Q: What does HSE06 hybrid DFT give for arsenic incorporated on the oxygen sublattice (3-fold site) in Hf1 Nb3 O6 in R-3 (1 out of 24)?
A: The lattice constant a is 8.203 Å, the lattice constant c is 14.59 Å, the mean distance from the doped site to its 3 nearest neighbours is 2.511 Å and the change in volume per atom is 2.258 %.

Q: What does r2SCAN meta-GGA give for Hg1 Se2 Zn1 in P3m1?
A: The lattice constant a is 4.166 Å and the lattice constant c is 27.67 Å.